Task: estimate the r²SCAN+rVV10 result for the reaction O-H* + HfI4 → O-HfI3* + HI on Cu₂O(100) with bridging OH at an areal density of 5.6/nm², standing in for copper's native oxide (1.43 nm² supercell).
Answer: H-I distance at the transition state (a bond that the reaction forms) 1.72 Å, Hf-O distance at the transition state (a bond that the reaction forms) 2.01 Å, O-H distance at the transition state (a bond that the reaction breaks) 1.58 Å and lower bound on the transition state's imaginary frequency 306 cm-1